r2SCAN predicts that TiTaFeIr [F-43m] has a Debye temperature derived from elastic moduli of 329.0 K. r2SCAN predicts that Ba2CaNbS6 [C2/m] has a N(E) within ~0.2 eV of EF of 0.795 states/eV per atom. LDA gives MgIn3 [Pm-3m] a lowest zone-centre optic mode frequency (negative when imaginary) of 66.20 cm-1. HSE06+D3 gives C6H16Al2Cl4N2 [P-1] (-1% uniaxial strain parallel to [010]) a length of lattice vector a of 6.765 Å, a cell parameter along the b axis of 7.253 Å, a lattice constant c of 8.138 Å, a theoretical density of 1.515 g/cm^3, a mean distance to the closest neighbouring atom of 1.310 Å and a shortest bond length from Cl to its first coordination sphere of 2.112 Å. PBEsol gives CuAuAgSn2 [P3m1] a volume per atom of 19.9 Å³/atom. rVV10 gives RhCo3 [P-6m2] (in the unit cell of FeCo3) a N(E) within ~0.2 eV of EF of 1.152 states/eV per atom, an average electron speed at the Fermi level of 2.912 10⁵ m/s, an electron spin polarization in an energy window around EF of -19.11 % and a highest spin magnetic moment among all atomic sites of 1.720 μ_B. RPA@r²SCAN predicts that Ti5V2 [R-3m] has an enthalpy of formation of 0.08 eV/atom. PBEsol gives HfTi3O8 [Immm] (-0.8% uniaxial strain parallel to [100]) a direction-averaged hole mass mh (harmonic mean) of 2.751 mₑ, a strain energy of 0.855 meV/atom and a σ (uniaxial, tension positive) of -3.159 GPa. LDA (VWN) gives NpAl3 [Pm-3m] (+1.5% uniaxial strain along [110]) (remark: not the ground state) a calculated band gap of 0.00 eV. MACE-MPA-0 (machine-learned potential) predicts that RhCu [I41/amd] has a lowest zone-centre optic mode frequency (negative when imaginary) of 132.7 cm-1. SCAN gives NiCu4 [P4_2/m] (pressurized to 12 GPa) a N(E) within ~0.4 eV of EF of 0.442 states/eV per atom. r²SCAN+D3(BJ) gives Hf2TeOH2Br2 [Pm] a median of the optical transition energies of 5.650 eV.